{"compound": "VSnS4", "space_group": "P3m1", "system": "no spin", "method": "LDA (VWN)+U", "remark": "doubtful: it includes the strain energy of another functional's geometry", "energy difference E − EFM (reference initialized as FM) [meV per V atom]": 351.0}
{"compound": "V₂TaNbO₈", "space_group": "Imm2", "system": "NSP calculation", "method": "RPBE", "remark": "doubtful: it includes the strain energy of another functional's geometry", "energy difference E − EFM (reference initialized as FM) [meV per V atom]": 457.2}
{"compound": "VAlO3", "space_group": "R3c", "system": "no spin", "method": "DFT-PBEsol", "remark": "doubtful: it includes the strain energy of another functional's geometry", "energy difference E − EFM (reference initialized as FM) [meV per V atom]": 511.5}
{"compound": "VNbO₄", "space_group": "Pmma", "system": "NSP calculation", "method": "PBE+U", "remark": "doubtful: it includes the strain energy of another functional's geometry", "energy difference E − EFM (reference initialized as FM) [meV per V atom]": 1035}
{"compound": "NaVPO5", "space_group": "C2/c", "system": "no spin", "method": "r2SCAN+rVV10", "remark": "doubtful: it includes the strain energy of another functional's geometry", "energy difference E − EFM (reference initialized as FM) [meV per V atom]": 490.5}
{"compound": "cubic SrVO₃", "space_group": "Pm3̄m", "system": "NSP calculation", "method": "DFT-PBEsol", "remark": "doubtful: it includes the strain energy of another functional's geometry", "energy difference E − EFM (reference initialized as FM) [meV per V atom]": 4.90}
{"compound": "Na₂VAlO₄", "space_group": "C2/m", "system": "NSP calculation", "method": "DFT (r2SCAN)", "remark": "doubtful: it includes the strain energy of another functional's geometry", "energy difference E − EFM (reference initialized as FM) [meV per V atom]": 1061}
{"compound": "BaVO₂S", "space_group": "Pmm2", "system": "opposite spins on successive (100) layers", "method": "r2SCAN+rVV10", "remark": "doubtful: it includes the strain energy of another functional's geometry", "energy difference E − EFM (reference initialized as FM) [meV per V atom]": 72.24}